1. trigonal Nb2WAlC2 [P3m1, trigonal], neutral v_W (6-fold site), 48-atom host supercell: r²SCAN average outward breathing displacement of the defect's nearest neighbours 0.014 Å, greatest distance moved by any host atom 0.068 Å
2. trigonal SnPt3SSe7 [P3m1, trigonal], neutral O_i, 48 atoms per supercell, pure elements as reference: OFR2 (remark: doubtful: it includes the strain energy of another functional's geometry) formation enthalpy -0.46 eV